Simulation summary

## Mo on Si's site near the interface of amorphous SiO2 on monolayer MoS2, 4.2 Å into the amorphous SiO2 from interface 2, at a site bonded to 4 O
HSE06+D3(BJ) results
remark: one site in one model; shallow levels aren't counted
stable charge with the Fermi level at the VBM of monolayer MoS2: 1 e
stable charge with the Fermi level at the CBM of monolayer MoS2: 0.00 e